Relaxed structures from a DFT study of one impact of a neutral 15 eV Ar atom on Si(100)-(2×1), with one H on each dimer atom; incident along the normal, aimed at a point 0.1 Å from the middle of the widest gap between the top atoms, on a line that passes 1.91 Å from Si 1.2 Å below the top and 0.15 Å from Si 2.5 Å below the top

They can include metastable forms, forms that only their symmetry keeps from distorting, and reference structures, such as a clean host or a free molecule. Many lattices were held, and may come from another functional. Learned potentials proposed many of the starting structures, and made any amorphous part.

A slab (48 H and 144 Si atoms), relaxed in PBEsol with the first 64 atoms held:
192
Lattice="10.8715 10.8715 0 -10.8715 10.8715 0 0 0 27.1" pbc="T T F"
H 0.806 0.806 2.006
H 1.912 1.912 2.006
H -1.914 3.522 2
H 3.524 3.524 2.006
H -0.804 4.632 2
H 4.63 4.63 2.006
H -4.63 6.241 2.006
H 0.804 6.239 2
H 6.242 6.242 2.006
H -3.524 7.348 2.006
H 7.348 7.348 2.006
H 1.914 7.35 2
H -7.35 8.957 2
H -1.912 8.959 2.006
H 3.522 8.957 2
H 8.959 8.959 2.006
H -6.239 10.068 2
H -0.806 10.066 2.006
H 4.632 10.068 2
H 10.066 10.066 2.006
H -4.632 11.675 2
H 0.806 11.677 2.006
H 6.239 11.675 2
H -3.522 12.786 2
H 1.912 12.784 2.006
H 7.35 12.786 2
H -1.914 14.393 2
H 3.524 14.395 2.006
H -0.804 15.504 2
H 4.63 15.502 2.006
H 0.804 17.111 2
H 1.914 18.222 2
Si 0 0 2.928
Si -2.718 2.718 2.928
Si 2.718 2.718 2.928
Si -5.436 5.436 2.928
Si 0 5.436 2.928
Si 5.436 5.436 2.928
Si -8.154 8.154 2.928
Si -2.718 8.154 2.928
Si 2.718 8.154 2.928
Si 8.154 8.154 2.928
Si -5.436 10.872 2.928
Si 0 10.872 2.928
Si 5.436 10.872 2.928
Si -2.718 13.589 2.928
Si 2.718 13.589 2.928
Si 0 16.307 2.928
Si -1.359 1.359 4.287
Si -4.077 4.077 4.287
Si 1.359 4.077 4.287
Si -6.795 6.795 4.287
Si -1.359 6.795 4.287
Si 4.077 6.795 4.287
Si -9.513 9.513 4.287
Si -4.077 9.513 4.287
Si 1.359 9.513 4.287
Si 6.795 9.513 4.287
Si -6.795 12.231 4.287
Si -1.359 12.231 4.287
Si 4.077 12.231 4.287
Si -4.077 14.948 4.287
Si 1.359 14.948 4.287
Si -1.359 17.666 4.287
Si -2.724 5.442 5.624
Si -0.006 8.16 5.623
Si -8.159 10.877 5.624
Si 2.712 10.877 5.624
Si -5.442 13.595 5.624
Si 5.43 13.595 5.624
Si -2.724 16.313 5.624
Si -0.006 19.031 5.624
Si -0.006 2.724 5.663
Si 2.712 5.442 5.663
Si -5.442 8.16 5.663
Si 5.43 8.16 5.663
Si -2.724 10.877 5.663
Si 8.148 10.877 5.663
Si -0.006 13.595 5.663
Si 2.712 16.313 5.663
Si -1.386 4.104 7.003
Si -4.065 6.783 6.999
Si 1.332 6.822 7.003
Si -6.822 9.54 7.003
Si -1.347 9.501 6.999
Si 4.05 9.54 7.003
Si -9.5 12.218 6.999
Si 1.371 12.218 6.999
Si -4.104 12.258 7.003
Si 6.767 12.258 7.003
Si -6.783 14.936 6.999
Si 4.089 14.936 6.999
Si -1.386 14.976 7.003
Si -4.065 17.654 6.999
Si 1.332 17.694 7.003
Si -1.347 20.372 6.999
Si -2.766 2.766 8.361
Si -5.421 5.421 8.358
Si -0.048 5.484 8.361
Si -2.703 8.139 8.358
Si -8.202 8.202 8.361
Si 2.67 8.202 8.361
Si -10.856 10.856 8.359
Si -5.484 10.92 8.361
Si 0.015 10.856 8.359
Si 5.388 10.92 8.361
Si -8.139 13.574 8.359
Si -2.766 13.638 8.361
Si 2.733 13.574 8.359
Si -5.421 16.292 8.358
Si -0.048 16.356 8.361
Si -2.703 19.01 8.358
Si -1.376 1.376 9.622
Si 1.342 4.094 9.622
Si -6.812 6.812 9.622
Si 4.06 6.812 9.622
Si -4.094 9.53 9.622
Si 6.778 9.53 9.622
Si -1.376 12.248 9.622
Si 1.342 14.966 9.622
Si -4.096 4.096 9.811
Si -1.378 6.814 9.811
Si -9.532 9.532 9.811
Si 1.339 9.532 9.811
Si -6.814 12.25 9.811
Si 4.057 12.25 9.811
Si -4.096 14.968 9.811
Si -1.378 17.686 9.811
Si -0.015 2.734 10.941
Si 2.703 5.451 10.941
Si -5.451 8.169 10.941
Si 5.42 8.169 10.941
Si -2.733 10.887 10.941
Si 8.138 10.887 10.941
Si -0.015 13.605 10.941
Si 2.702 16.323 10.941
Si -2.742 5.46 11.203
Si -0.024 8.177 11.203
Si -8.177 10.895 11.203
Si 2.694 10.895 11.203
Si -5.459 13.613 11.203
Si 5.412 13.613 11.203
Si -2.742 16.331 11.203
Si -0.024 19.049 11.203
Si 1.263 1.455 12.438
Si -1.304 4.022 12.426
Si 3.981 4.173 12.438
Si 1.414 6.74 12.426
Si -4.173 6.891 12.438
Si 6.698 6.891 12.438
Si -6.74 9.458 12.426
Si 4.132 9.458 12.426
Si -1.455 9.609 12.438
Si 9.416 9.609 12.438
Si -4.022 12.176 12.426
Si 6.85 12.176 12.426
Si 1.263 12.327 12.438
Si -1.304 14.893 12.426
Si 3.981 15.045 12.438
Si 1.414 17.611 12.426
Si -0.532 0.533 13.643
Si -2.23 2.23 13.637
Si 2.186 3.25 13.643
Si 0.488 4.948 13.637
Si -5.968 5.968 13.643
Si 4.904 5.968 13.643
Si -7.666 7.666 13.637
Si 3.206 7.666 13.637
Si -3.25 8.686 13.643
Si 7.622 8.686 13.643
Si -4.948 10.384 13.637
Si 5.923 10.384 13.637
Si -0.532 11.405 13.643
Si -2.23 13.102 13.637
Si 2.186 14.122 13.643
Si 0.488 15.82 13.637
H -2.606 2.606 15.05
H 0.112 5.324 15.05
H -8.041 8.042 15.05
H 2.83 8.042 15.05
H -5.324 10.76 15.049
H 5.548 10.76 15.049
H -2.606 13.477 15.05
H 0.112 16.195 15.05
H -0.157 0.158 15.055
H 2.56 2.876 15.055
H -5.593 5.593 15.054
H 5.279 5.593 15.054
H -2.876 8.311 15.055
H 7.996 8.311 15.055
H -0.157 11.03 15.055
H 2.56 13.747 15.055

A slab after an impact (48 H and 144 Si atoms), relaxed in PBEsol with the first 64 atoms held:
192
Lattice="10.8715 10.8715 0 -10.8715 10.8715 0 0 0 27.1" pbc="T T F"
H 0.806 0.806 2.006
H 1.912 1.912 2.006
H -1.914 3.522 2
H 3.524 3.524 2.006
H -0.804 4.632 2
H 4.63 4.63 2.006
H -4.63 6.241 2.006
H 0.804 6.239 2
H 6.242 6.242 2.006
H -3.524 7.348 2.006
H 7.348 7.348 2.006
H 1.914 7.35 2
H -7.35 8.957 2
H -1.912 8.959 2.006
H 3.522 8.957 2
H 8.959 8.959 2.006
H -6.239 10.068 2
H -0.806 10.066 2.006
H 4.632 10.068 2
H 10.066 10.066 2.006
H -4.632 11.675 2
H 0.806 11.677 2.006
H 6.239 11.675 2
H -3.522 12.786 2
H 1.912 12.784 2.006
H 7.35 12.786 2
H -1.914 14.393 2
H 3.524 14.395 2.006
H -0.804 15.504 2
H 4.63 15.502 2.006
H 0.804 17.111 2
H 1.914 18.222 2
Si 0 0 2.928
Si -2.718 2.718 2.928
Si 2.718 2.718 2.928
Si -5.436 5.436 2.928
Si 0 5.436 2.928
Si 5.436 5.436 2.928
Si -8.154 8.154 2.928
Si -2.718 8.154 2.928
Si 2.718 8.154 2.928
Si 8.154 8.154 2.928
Si -5.436 10.872 2.928
Si 0 10.872 2.928
Si 5.436 10.872 2.928
Si -2.718 13.589 2.928
Si 2.718 13.589 2.928
Si 0 16.307 2.928
Si -1.359 1.359 4.287
Si -4.077 4.077 4.287
Si 1.359 4.077 4.287
Si -6.795 6.795 4.287
Si -1.359 6.795 4.287
Si 4.077 6.795 4.287
Si -9.513 9.513 4.287
Si -4.077 9.513 4.287
Si 1.359 9.513 4.287
Si 6.795 9.513 4.287
Si -6.795 12.231 4.287
Si -1.359 12.231 4.287
Si 4.077 12.231 4.287
Si -4.077 14.948 4.287
Si 1.359 14.948 4.287
Si -1.359 17.666 4.287
Si -0.027 2.732 5.63
Si 2.716 5.437 5.648
Si -2.736 5.457 5.631
Si -0.006 8.159 5.624
Si 5.422 8.18 5.63
Si -8.148 10.858 5.607
Si 2.696 10.89 5.63
Si -5.431 13.585 5.615
Si 5.449 13.575 5.631
Si -2.704 16.301 5.608
Si 0.014 19.011 5.62
Si -5.435 8.163 5.67
Si -2.713 10.865 5.659
Si 8.166 10.858 5.661
Si -0.01 13.589 5.67
Si 2.745 16.28 5.657
Si -9.549 12.179 6.906
Si -4.026 17.701 6.907
Si -1.4 4.098 6.98
Si -4.054 6.806 7.037
Si 1.338 6.816 6.981
Si -1.342 9.495 7.017
Si -6.802 9.555 7.014
Si 4.055 9.554 6.978
Si -4.093 12.246 6.991
Si 1.346 12.208 7.037
Si 6.793 12.231 7.007
Si -6.777 14.931 6.969
Si 4.119 14.905 7.024
Si -1.402 14.953 7.015
Si 1.366 17.658 6.973
Si -1.324 20.348 6.995
Si -8.205 13.526 8.214
Si -5.372 16.357 8.216
Si -0.074 5.494 8.318
Si -8.151 8.15 8.326
Si 2.66 8.228 8.316
Si -10.815 10.815 8.336
Si 0.003 16.304 8.327
Si -2.662 18.968 8.338
Si -2.724 2.729 8.359
Si -5.363 5.383 8.381
Si -2.702 8.186 8.419
Si -0.032 10.855 8.419
Si 5.423 10.875 8.36
Si -5.482 10.967 8.381
Si 2.77 13.516 8.381
Si -2.814 13.635 8.384
Si 1.318 4.047 9.48
Si 4.103 6.833 9.478
Si -1.322 1.331 9.606
Si -6.763 6.779 9.615
Si 6.817 9.471 9.608
Si 1.373 14.914 9.616
Si -4.096 9.609 9.696
Si -1.455 12.247 9.697
Si -6.891 12.323 9.745
Si -4.17 15.044 9.749
Si -4.021 4.05 9.838
Si -1.354 6.804 9.819
Si -9.468 9.474 9.763
Si 1.35 9.507 9.817
Si 4.101 12.172 9.84
Si -1.319 17.621 9.765
Si 2.935 5.217 10.646
Si -6.19 14.342 10.795
Si 0.078 2.673 10.9
Si -5.39 8.126 10.939
Si 5.476 8.069 10.903
Si 8.184 10.838 10.909
Si 0.027 13.54 10.941
Si 2.747 16.277 10.914
Si -8.092 10.82 11.145
Si -2.892 11.044 11.128
Si -2.667 16.245 11.146
Si -2.623 5.39 11.244
Si 0.082 8.073 11.21
Si 2.76 10.774 11.246
Si 5.472 13.551 11.206
Si 0.037 18.99 11.154
Si 1.686 6.467 12.277
Si -4.099 6.835 12.429
Si -6.656 9.417 12.425
Si 9.475 9.546 12.38
Si -1.448 9.6 12.427
Si 6.914 12.108 12.421
Si -9.505 12.228 12.366
Si 1.319 12.252 12.431
Si -1.263 14.809 12.425
Si 4.028 14.996 12.41
Si 1.463 17.56 12.394
Si -4.078 17.654 12.369
Si -1.123 3.937 12.46
Si 4.214 9.278 12.462
Si -4.158 12.307 12.99
Si -5.995 14.146 13.074
Si -0.442 0.456 13.588
Si -2.135 2.151 13.613
Si 0.84 4.717 13.583
Si -5.921 5.923 13.613
Si 3.437 7.313 13.584
Si -7.619 7.622 13.601
Si 7.693 8.593 13.589
Si 6 10.286 13.614
Si 2.23 14.072 13.614
Si 0.531 15.771 13.603
Si 2.518 2.928 13.681
Si 5.222 5.631 13.688
Si -3.187 8.614 13.669
Si -0.46 11.338 13.673
Si -4.939 10.249 13.828
Si -2.097 13.089 13.824
H -0.053 0.075 14.994
H -2.492 2.506 15.035
H 0.552 5.172 14.994
H 2.978 7.602 14.993
H 8.076 8.204 14.995
H 5.646 10.643 15.036
H 2.601 13.719 15.032
H 0.171 16.146 15.019
H 5.307 16.424 15.031
H 2.879 18.856 15.018
H 2.457 2.463 15.119
H -2.776 8.192 15.058
H -0.039 10.927 15.062
H -5.184 16.542 15.126
H -2.176 13.578 15.25
H -5.428 10.326 15.253

A slab (48 H and 144 Si atoms), relaxed in RPBE with the first 64 atoms held:
192
Lattice="10.8715 10.8715 0 -10.8715 10.8715 0 0 0 27.1" pbc="T T F"
H 0.806 0.806 2.006
H 1.912 1.912 2.006
H -1.914 3.522 2
H 3.524 3.524 2.006
H -0.804 4.632 2
H 4.63 4.63 2.006
H -4.63 6.241 2.006
H 0.804 6.239 2
H 6.242 6.242 2.006
H -3.524 7.348 2.006
H 7.348 7.348 2.006
H 1.914 7.35 2
H -7.35 8.957 2
H -1.912 8.959 2.006
H 3.522 8.957 2
H 8.959 8.959 2.006
H -6.239 10.068 2
H -0.806 10.066 2.006
H 4.632 10.068 2
H 10.066 10.066 2.006
H -4.632 11.675 2
H 0.806 11.677 2.006
H 6.239 11.675 2
H -3.522 12.786 2
H 1.912 12.784 2.006
H 7.35 12.786 2
H -1.914 14.393 2
H 3.524 14.395 2.006
H -0.804 15.504 2
H 4.63 15.502 2.006
H 0.804 17.111 2
H 1.914 18.222 2
Si 0 0 2.928
Si -2.718 2.718 2.928
Si 2.718 2.718 2.928
Si -5.436 5.436 2.928
Si 0 5.436 2.928
Si 5.436 5.436 2.928
Si -8.154 8.154 2.928
Si -2.718 8.154 2.928
Si 2.718 8.154 2.928
Si 8.154 8.154 2.928
Si -5.436 10.872 2.928
Si 0 10.872 2.928
Si 5.436 10.872 2.928
Si -2.718 13.589 2.928
Si 2.718 13.589 2.928
Si 0 16.307 2.928
Si -1.359 1.359 4.287
Si -4.077 4.077 4.287
Si 1.359 4.077 4.287
Si -6.795 6.795 4.287
Si -1.359 6.795 4.287
Si 4.077 6.795 4.287
Si -9.513 9.513 4.287
Si -4.077 9.513 4.287
Si 1.359 9.513 4.287
Si 6.795 9.513 4.287
Si -6.795 12.231 4.287
Si -1.359 12.231 4.287
Si 4.077 12.231 4.287
Si -4.077 14.948 4.287
Si 1.359 14.948 4.287
Si -1.359 17.666 4.287
Si -0.009 2.727 5.684
Si -2.724 5.441 5.653
Si 2.709 5.445 5.684
Si -5.445 8.163 5.684
Si -0.006 8.159 5.653
Si 5.427 8.163 5.684
Si -8.159 10.877 5.653
Si -2.727 10.881 5.684
Si 2.712 10.877 5.653
Si 8.144 10.881 5.684
Si -5.442 13.595 5.653
Si -0.009 13.599 5.684
Si 5.43 13.595 5.653
Si -2.724 16.313 5.653
Si 2.709 16.317 5.684
Si -0.006 19.031 5.653
Si -4.067 6.785 7.048
Si -1.35 9.503 7.048
Si -9.503 12.221 7.048
Si 1.368 12.221 7.048
Si -6.785 14.939 7.048
Si 4.086 14.939 7.048
Si -4.067 17.657 7.048
Si -1.35 20.375 7.048
Si -1.384 4.103 7.051
Si 1.333 6.821 7.051
Si -6.82 9.538 7.051
Si 4.051 9.538 7.051
Si -4.102 12.256 7.051
Si 6.769 12.256 7.051
Si -1.384 14.974 7.051
Si 1.333 17.692 7.051
Si -2.753 2.753 8.432
Si -5.413 5.413 8.429
Si -0.035 5.471 8.432
Si -2.695 8.131 8.429
Si -8.188 8.189 8.432
Si 2.683 8.189 8.432
Si -10.849 10.849 8.429
Si 0.023 10.849 8.429
Si -5.471 10.907 8.432
Si 5.401 10.907 8.432
Si -8.131 13.567 8.429
Si -2.753 13.625 8.432
Si 2.741 13.567 8.429
Si -5.413 16.285 8.429
Si -0.035 16.342 8.432
Si -2.695 19.003 8.429
Si -1.365 1.365 9.72
Si 1.353 4.083 9.72
Si -6.801 6.801 9.72
Si 4.071 6.801 9.72
Si -4.083 9.519 9.72
Si 6.788 9.519 9.72
Si -1.365 12.237 9.72
Si 1.353 14.955 9.72
Si -4.083 4.083 9.899
Si -1.365 6.801 9.898
Si -9.519 9.519 9.899
Si 1.353 9.519 9.898
Si -6.801 12.237 9.898
Si 4.071 12.237 9.898
Si -4.083 14.954 9.899
Si -1.365 17.672 9.899
Si -0.009 2.727 11.061
Si 2.708 5.445 11.061
Si -5.445 8.163 11.061
Si 5.426 8.163 11.061
Si -2.727 10.881 11.061
Si 8.144 10.881 11.061
Si -0.009 13.599 11.061
Si 2.708 16.317 11.061
Si -2.727 5.445 11.317
Si -0.009 8.163 11.317
Si -8.163 10.881 11.317
Si 2.709 10.881 11.317
Si -5.445 13.599 11.317
Si 5.427 13.599 11.317
Si -2.727 16.316 11.317
Si -0.009 19.034 11.317
Si 1.273 1.445 12.574
Si -1.293 4.011 12.574
Si 3.991 4.163 12.574
Si 1.425 6.729 12.574
Si -4.162 6.88 12.574
Si 6.709 6.88 12.574
Si -6.729 9.447 12.574
Si 4.143 9.447 12.574
Si -1.445 9.598 12.574
Si 9.427 9.598 12.574
Si -4.011 12.165 12.574
Si 6.861 12.165 12.574
Si 1.273 12.316 12.574
Si -1.293 14.882 12.574
Si 3.991 15.034 12.574
Si 1.425 17.6 12.574
Si -0.514 0.514 13.81
Si -2.227 2.227 13.812
Si 2.204 3.232 13.81
Si 0.491 4.945 13.812
Si -5.95 5.95 13.81
Si 4.922 5.95 13.81
Si -7.663 7.663 13.812
Si 3.208 7.663 13.812
Si -3.232 8.668 13.81
Si 7.639 8.668 13.81
Si -4.945 10.381 13.812
Si 5.926 10.381 13.812
Si -0.514 11.386 13.81
Si -2.227 13.099 13.812
Si 2.204 14.104 13.81
Si 0.491 15.817 13.812
H -0.126 0.126 15.213
H -2.629 2.63 15.208
H 2.592 2.844 15.213
H 0.088 5.347 15.208
H -5.561 5.562 15.213
H 5.31 5.562 15.213
H -8.065 8.065 15.208
H 2.806 8.065 15.208
H -2.844 8.28 15.213
H 8.028 8.28 15.213
H -5.347 10.783 15.208
H 5.525 10.783 15.208
H -0.126 10.997 15.213
H -2.629 13.501 15.208
H 2.592 13.715 15.213
H 0.088 16.219 15.208

A slab after an impact (48 H and 144 Si atoms), relaxed in RPBE with the first 64 atoms held:
192
Lattice="10.8715 10.8715 0 -10.8715 10.8715 0 0 0 27.1" pbc="T T F"
H 0.806 0.806 2.006
H 1.912 1.912 2.006
H -1.914 3.522 2
H 3.524 3.524 2.006
H -0.804 4.632 2
H 4.63 4.63 2.006
H -4.63 6.241 2.006
H 0.804 6.239 2
H 6.242 6.242 2.006
H -3.524 7.348 2.006
H 7.348 7.348 2.006
H 1.914 7.35 2
H -7.35 8.957 2
H -1.912 8.959 2.006
H 3.522 8.957 2
H 8.959 8.959 2.006
H -6.239 10.068 2
H -0.806 10.066 2.006
H 4.632 10.068 2
H 10.066 10.066 2.006
H -4.632 11.675 2
H 0.806 11.677 2.006
H 6.239 11.675 2
H -3.522 12.786 2
H 1.912 12.784 2.006
H 7.35 12.786 2
H -1.914 14.393 2
H 3.524 14.395 2.006
H -0.804 15.504 2
H 4.63 15.502 2.006
H 0.804 17.111 2
H 1.914 18.222 2
Si 0 0 2.928
Si -2.718 2.718 2.928
Si 2.718 2.718 2.928
Si -5.436 5.436 2.928
Si 0 5.436 2.928
Si 5.436 5.436 2.928
Si -8.154 8.154 2.928
Si -2.718 8.154 2.928
Si 2.718 8.154 2.928
Si 8.154 8.154 2.928
Si -5.436 10.872 2.928
Si 0 10.872 2.928
Si 5.436 10.872 2.928
Si -2.718 13.589 2.928
Si 2.718 13.589 2.928
Si 0 16.307 2.928
Si -1.359 1.359 4.287
Si -4.077 4.077 4.287
Si 1.359 4.077 4.287
Si -6.795 6.795 4.287
Si -1.359 6.795 4.287
Si 4.077 6.795 4.287
Si -9.513 9.513 4.287
Si -4.077 9.513 4.287
Si 1.359 9.513 4.287
Si 6.795 9.513 4.287
Si -6.795 12.231 4.287
Si -1.359 12.231 4.287
Si 4.077 12.231 4.287
Si -4.077 14.948 4.287
Si 1.359 14.948 4.287
Si -1.359 17.666 4.287
Si -8.158 10.865 5.641
Si -2.711 16.312 5.641
Si -0.022 2.727 5.665
Si -2.714 5.438 5.668
Si 2.726 5.428 5.704
Si -5.425 8.131 5.665
Si -0.001 8.154 5.665
Si 5.426 8.175 5.665
Si -2.727 10.88 5.703
Si 2.715 10.868 5.668
Si 8.159 10.867 5.69
Si -5.436 13.589 5.656
Si 0.023 13.578 5.666
Si 5.438 13.588 5.66
Si 2.717 16.308 5.689
Si 0.003 19.022 5.664
Si 1.321 1.319 6.998
Si 6.832 6.83 6.998
Si -6.833 9.472 6.999
Si -1.322 14.984 6.999
Si -1.366 4.093 7.068
Si -4.057 6.787 7.067
Si 1.348 6.805 7.057
Si -1.351 9.502 7.057
Si 4.059 9.518 7.068
Si 1.367 12.21 7.069
Si 6.782 12.242 7.06
Si -4.129 12.279 7.105
Si -6.744 14.896 7.107
Si 4.094 14.932 7.058
Si 1.342 17.68 7.069
Si -1.338 20.361 7.068
Si -2.74 2.744 8.445
Si -5.403 5.408 8.443
Si -5.527 10.827 8.379
Si 5.409 10.893 8.445
Si -8.195 13.495 8.379
Si 2.747 13.557 8.444
Si -2.678 13.678 8.378
Si -5.345 16.347 8.379
Si -0.025 16.332 8.449
Si -2.687 18.993 8.447
Si 2.69 19.047 8.448
Si 0.03 21.707 8.447
Si -0.005 5.457 8.461
Si -2.697 8.148 8.461
Si 2.696 8.156 8.461
Si 0.003 10.848 8.46
Si -5.436 13.59 9.237
Si -1.352 1.356 9.741
Si 1.387 4.038 9.75
Si -6.788 6.794 9.743
Si 4.115 6.765 9.75
Si -4.112 9.538 9.749
Si 6.794 9.504 9.741
Si -1.39 12.264 9.748
Si 1.358 14.94 9.742
Si -4.069 4.079 9.913
Si -1.354 6.798 9.912
Si 1.355 9.508 9.911
Si -6.969 12.052 9.852
Si 4.075 12.224 9.915
Si -3.899 15.124 9.853
Si -1.351 17.667 9.931
Si 1.357 20.374 9.931
Si 0.004 2.71 11.097
Si 2.856 5.296 11.097
Si 5.441 8.149 11.098
Si -5.441 8.156 11.098
Si 8.154 10.868 11.079
Si -2.857 11.008 11.096
Si -0.006 13.592 11.096
Si 2.724 16.299 11.079
Si -2.712 5.443 11.339
Si 0.002 8.151 11.329
Si 2.71 10.865 11.338
Si 5.439 13.588 11.323
Si -8.211 10.81 11.444
Si -2.657 16.365 11.446
Si 0.002 19.02 11.353
Si 1.267 1.444 12.645
Si -1.278 4.002 12.605
Si 1.496 6.658 12.564
Si -4.148 6.878 12.609
Si 6.709 6.89 12.646
Si -6.71 9.413 12.647
Si 4.15 9.434 12.606
Si -1.494 9.648 12.559
Si 9.432 9.592 12.601
Si 6.87 12.158 12.584
Si 1.275 12.3 12.609
Si -1.26 14.862 12.647
Si 4.011 15.017 12.587
Si 1.447 17.577 12.6
Si -4.119 12.272 12.734
Si -6.755 14.909 12.745
Si 0.515 4.92 13.844
Si 3.233 7.64 13.843
Si -3.229 8.675 13.847
Si 5.929 10.39 13.835
Si -0.521 11.383 13.845
Si 8.638 13.097 13.837
Si 2.238 14.078 13.833
Si 4.948 16.788 13.839
Si 2.218 3.199 13.907
Si 4.953 5.937 13.908
Si 7.645 8.685 13.856
Si -4.955 10.374 13.904
Si 10.342 11.378 13.855
Si -2.221 13.109 13.906
Si 0.536 15.795 13.859
Si 3.228 18.488 13.859
H 0.125 5.368 15.229
H 2.782 8.031 15.227
H -2.783 8.288 15.234
H 5.535 10.792 15.233
H -0.133 10.934 15.231
H 8.235 13.49 15.235
H 2.64 13.683 15.231
H 5.344 16.386 15.236
H 2.514 2.782 15.324
H 5.371 5.639 15.325
H 8.038 8.313 15.263
H -5.368 10.674 15.321
H 10.714 10.987 15.262
H -2.519 13.524 15.324
H 0.164 16.188 15.266
H 2.837 18.861 15.266
